Computed values

Calculations on a surface Hf atom (bonded to 6 O, and to Cl of the adsorbate; 1.6 Å below the adsorbate-free surface's top heavy atom; one of 2 alike) beside intact adsorbed SOCl2 on hydroxylated monoclinic HfO2(-111), with 2.3 terminal OH and 2.3 bridging OH per nm² (coverage 0.76 per nm²) with PBEsol ΔSCF on r²SCAN+rVV10 geometries (remark: its lab check passed, but had no case like this; partly dissociated, with a bond stretched by over 18%; at best metastable, as a reacted form is lower; less sure for a transition metal in a compound) yield a core-level Hf 4f7/2 binding-energy shift (relative to the substrate's own line) of 0.18 eV.